First-principles data

dissociation of Al(Me-amd)Cl* into AlCl* and Me-amd* on Al/Ir-terminated IrAl(110), Me-amd: N,N'-dimethylacetamidinate by harmonic transition-state theory on r²SCAN+rVV10//rev-vdW-DF2 (remark: the same calculation in rev-vdW-DF2 missed its lab check on barriers) → log10 of the forward rate constant in s⁻¹ at 200 °C 9.3, log10 of the forward rate constant in s⁻¹ at 300 °C 9.9, log10 of the forward rate constant in s⁻¹ at 400 °C 10.3, log10 of the backward rate constant in site⁻¹ s⁻¹ at 300 °C and unit coverages 10.3
dissociation of adsorbed Al(CH₃)Cl into adsorbed Al(CH₃) and Cl on the Al/Ni-terminated NiAl(110) surface by harmonic transition-state theory on optB88-vdW//rev-vdW-DF2 (remark: the same calculation in rev-vdW-DF2 missed its lab check on barriers; no saddle was found on the path) → log10 of the forward rate constant in s⁻¹ at 200 °C 8.4, log10 of the forward rate constant in s⁻¹ at 300 °C 9.3, log10 of the forward rate constant in s⁻¹ at 400 °C 10.0